Simulation summary

AlH2(dmap) adsorbed on Al/Ni-terminated NiAl(110), dmap: 1-dimethylamino-2-propoxide by optB88-vdW//rev-vdW-DF2 (remark: the same calculation in rev-vdW-DF2 missed its lab check on binding energies) -> harmonic Gibbs free energy of adsorption at 10 Pa and 200 °C -0.77 eV, harmonic Gibbs free energy of adsorption at 10 Pa and 300 °C -0.48 eV, harmonic Gibbs free energy of adsorption at 10 Pa and 400 °C -0.21 eV